Simulation summary

We ran HSE06 on r2SCAN geometries on an O atom (bonded to 2 Ga and 1 Zn; 2.99 Å from the defect) at an O vacancy (charge +2; the missing O was bonded to 3 In and 1 Ga; nearest metals In at 2.4 Å, In at 2.6 Å, Ga at 2.7 Å, In at 3.0 Å and Zn at 3.6 Å) in amorphous InGaZnO4 of low density (4.75 g/cm³) (remark: such values missed their lab check; a learned potential made the glass; the structure isn't a minimum in HSE06; includes a lasting rearrangement of the glass) and found that its NQCC C_Q for ¹⁷O is 4.89 MHz.